r2SCAN+rVV10, harmonic predicts that Sb4As3 [R-3m, No. 166] has an RMS displacement of Sb along one axis at 298 K (r2SCAN+rVV10) of 0.1101 angstrom.